Computed values

compound; system; functional; lowest Wiberg bond order from B to the ligand's alcohol O; highest Wiberg bond order from B to the ligand's alcohol O; Wiberg bond order of the B–hydroxide bond
aqueous [B(C4H4O6)(OH)] complex; "trigonal planar, singlet, ligand bound by 2 alcohol O, protonated at carboxyl O ×2; ligand, in any protonation state: L-tartrate"; ωB97M-V/SMD//B3LYP-D4 with no outer waters; 0.92; 0.93; 1.07